Simulation summary

Q: What does HSE06+D3 give for C8H8N2S2 (space group C2/c) (at 3 GPa)?
A: The volume is 9.3 Å³ per atom.

Q: What does DFT (PBEsol) give for a freestanding sheet of BiOF?
A: The mean in-plane Young's modulus of the sheet is 102.1 N/m.